[DFT-r2SCAN] Ir1 Si2 V1 [Pmc21, #26], -1% biaxial strain in the (001) plane: largest Si–ligand distance in the first coordination shell = 2.646 Å, out-of-plane strain normal to (001) = 1.265 %
[DFT-PBE] Ge1 Ni2 Si1 [Pmm2, #25], -1% uniaxial strain along [100]: largest Si–ligand distance in the first coordination shell = 2.773 Å, average lateral strain = 0.481 %
[DFT-PBE] Ge3 N8 Si3 [Pm, #6], +1.2% biaxial strain in the (001) plane: largest Si–ligand distance in the first coordination shell = 1.797 Å, out-of-plane strain normal to (001) = -0.876 %
[DFT-PBEsol] Si1 Sn1 [Pmma, #51]: largest Si–ligand distance in the first coordination shell = 2.589 Å
[DFT-r2SCAN] SnSiGe2O8 [P-1]: largest Si–ligand distance in the first coordination shell = 1.850 Å
[DFT-PBE] Ge1 N4 Si2 [Pm, #6], -3% uniaxial strain along [001]: largest Si–ligand distance in the first coordination shell = 1.782 Å, average lateral strain = 0.837 %
[DFT-PBEsol] ZnSiO3 [Ibam], +2% biaxial strain in the (100) plane: largest Si–ligand distance in the first coordination shell = 1.646 Å, out-of-plane strain normal to (100) = -3.446 %
[DFT-PBE] Si2 Ti1 Zr1 [Pmn21, #31], at 5 GPa: largest Si–ligand distance in the first coordination shell = 2.917 Å, volumetric strain = -3.225 %
[DFT-r2SCAN] Ge2 Mo1 Nb1 Si2 [F222, #22], -2.25% uniaxial strain along [100]: largest Si–ligand distance in the first coordination shell = 3.296 Å, average lateral strain = 0.582 %
[DFT-PBE] NbV2WSi8 [Pmmm], at 2 GPa: largest Si–ligand distance in the first coordination shell = 2.758 Å, volumetric strain = -1.073 %
[DFT (LDA)] Ge1 Mg2 N4 Si1 [Pc, #7], -2% uniaxial strain along [100]: largest Si–ligand distance in the first coordination shell = 1.765 Å, average lateral strain = 0.473 %
[DFT-PBE] Ti2PtNiSi4 [Pm], -1.6% biaxial strain in the (001) plane: largest Si–ligand distance in the first coordination shell = 2.935 Å, out-of-plane strain normal to (001) = 1.802 %
[DFT-PBEsol] Ge1 Nb1 Si3 Ti1 [C2, #5], -0.5% uniaxial strain along [100]: largest Si–ligand distance in the first coordination shell = 3.279 Å, average lateral strain = 0.080 %
[DFT-PBEsol] Co1 Pd2 Pt1 Si4 [Pm, #6], +3% uniaxial strain along [010]: largest Si–ligand distance in the first coordination shell = 2.665 Å, average lateral strain = -1.170 %
[DFT-PBEsol] SnSiO4 [P2], +1.6% biaxial strain in the (100) plane: largest Si–ligand distance in the first coordination shell = 1.662 Å, out-of-plane strain normal to (100) = -1.118 %
[DFT-PBE] Ge2 Si1 Sn1 [Cm, #8], +1.5% uniaxial strain along [100]: largest Si–ligand distance in the first coordination shell = 2.647 Å, average lateral strain = -0.249 %
[DFT-r2SCAN] Ge2 Mo1 Si6 W3 [C2/m, #12], -1% biaxial strain in the (100) plane: largest Si–ligand distance in the first coordination shell = 2.672 Å, out-of-plane strain normal to (100) = 0.361 %
[DFT-PBEsol] Ge1 N8 Si4 Sn1 [P1, #1], +1.2% uniaxial strain along [100]: largest Si–ligand distance in the first coordination shell = 1.819 Å, average lateral strain = -0.249 %
[DFT-PBE] CrB-type YSi: largest Si–ligand distance in the first coordination shell = 2.503 Å
[DFT-r2SCAN] Ge1 O6 Si2 [C222, #21]: largest Si–ligand distance in the first coordination shell = 1.612 Å
[DFT-PBE] Hf1 O4 Si1 [Cmmm, #65], +1.2% biaxial strain in the (100) plane: largest Si–ligand distance in the first coordination shell = 1.916 Å, out-of-plane strain normal to (100) = -0.652 %
[DFT-PBEsol] Co4 Si4 Ti1 V3 [Pm, #6], +1.6% uniaxial strain along [100]: largest Si–ligand distance in the first coordination shell = 2.582 Å, average lateral strain = -0.453 %
[DFT-PBE] Pt4SiGe3 [Pm], -1.2% biaxial strain in the (001) plane: largest Si–ligand distance in the first coordination shell = 2.565 Å, out-of-plane strain normal to (001) = 2.028 %
[DFT-PBEsol] Ge1 Si7 [Cm, #8], at 2 GPa: largest Si–ligand distance in the first coordination shell = 2.381 Å, volumetric strain = -2.083 %